| compound | space group | theory | result |
|---|---|---|---|
| Ba7SrPd2Au6 | Fmm2 | r2SCAN | ρ 7.816 g/cm³; mean nearest-neighbour distance 3.177 Å; lattice parameter a 8.920 Å; length of lattice vector b 9.669 Å; cell parameter along the c axis 24.08 Å; mean bond length at the Sr site for 7-fold coordination 3.340 Å |
| CsPbIBr2 | Cmc21 | r2SCAN | ρ 4.975 g/cm³; mean nearest-neighbour distance 3.178 Å; lattice parameter a 4.633 Å; length of lattice vector b 15.70 Å; cell parameter along the c axis 11.51 Å; mean bond length at the I site for 2-fold coordination 3.239 Å |